| Formula | Space group | Theory | Density of states within about 0.4 eV of the Fermi level [states/eV per atom] | Spin polarisation near the Fermi level [%] | Largest spin moment on one atom [μB] |
|---|---|---|---|---|---|
| MnFe2Co4Pd2 | P3m1 | WC | 1.087 | -50.76 | 2.953 |